AgCuInGaSe4 (#82), (100)-plane biaxial strain: +2% by DFT (PBEsol) → E(ε) − E(0) 3.331 meV/atom, mean biaxial stress (tension positive) 1.124 GPa
MnRhCoGe (#216) by PBEsol+DMFT → largest persistent d-electron local moment in the paramagnet 3.644 μ_B, largest instantaneous d-shell moment m_inst 3.784 μ_B
Mg2PbGeO4 (Cm) by DFT (PBEsol) (remark: doubtful) → harmonic mean of the directional hole effective masses 1.279 m₀
RbMnS2 (#119) by HSE06 hybrid DFT (remark: not the ground state; doubtful: it includes the strain energy of another functional's geometry) → enthalpy of formation -0.84 eV atom⁻¹
ScAu3O6 (P-1) by r2SCAN meta-GGA (remark: doubtful) → effective mass of electrons 1.67 m₀
TiAgGa (P63/mmc) by MS-B86bl → enthalpy of formation -0.25 eV atom⁻¹
Ba3RuO6 (#12) by DFT-LDA (remark: doubtful: the smearing may have much effect on the result) → spin polarization P close to the Fermi level 73.82 %, maximum atom-resolved spin moment 1.030 μ_B
HfZrSbP (#187) by HSE06 hybrid DFT → theoretical E_gap 0.00 eV
MgSn3N4 (#221) by HSE06 hybrid DFT → softest optical mode frequency at q = 0 (negative if unstable) 106.0 cm^-1
TaMoW2 (#225) by HSEsol → theoretical E_gap 0.00 eV
RbKP6 (#125) by HSE06 hybrid DFT → total-energy difference E − E(ordered I422) -1.740 meV/atom
Ta2C3 (#63) by r2SCAN meta-GGA → enthalpy of formation 0.34 eV atom⁻¹